Calculated properties

At the r2SCAN level, a Zn atom (bonded to 5 O at 1.89 to 2.46 Å) in amorphous ternary oxide containing indium and zinc in a mole ratio of 1 to 5 (defect-free, quenched sample 4) (remark: such values missed their lab check; a learned potential made the glass) shows a ⁶⁷Zn quadrupole coupling constant (C_Q) of -20.0 MHz and a η (EFG) of 0.60.